| Crystal | Symmetry | Method | Result |
|---|---|---|---|
| YAuGa3 | I4mm, no. 107 | r2SCAN meta-GGA | yttrium 4d density of states at the Fermi energy per eV per yttrium atom 0.33; gold 5d density of states at the Fermi energy per eV per gold atom 0.037; gallium 4s density of states at the Fermi energy per eV per gallium atom 0.019; gallium 4p density of states at the Fermi energy per eV per gallium atom 0.13 |
| Ti2P | I4/mmm, no. 139 | r2SCAN meta-GGA | titanium 3d density of states at the Fermi energy per eV per titanium atom 0.73; phosphorus 3p density of states at the Fermi energy per eV per phosphorus atom 0.065 |
| Ca2N2F | C2/c, no. 15 | r2SCAN meta-GGA | calcium 3d density of states at the Fermi energy per eV per calcium atom 0.13; nitrogen 2p density of states at the Fermi energy per eV per nitrogen atom 0.43; fluorine 2p density of states at the Fermi energy per eV per fluorine atom 0.007 |
| Li4CrU3S8 | C2/m, no. 12 | r2SCAN meta-GGA | chromium 3d density of states at the Fermi energy per eV per chromium atom 0.053; uranium 6d density of states at the Fermi energy per eV per uranium atom 0.16; uranium 5f density of states at the Fermi energy per eV per uranium atom 0.68; sulfur 3p density of states at the Fermi energy per eV per sulfur atom 0.048 |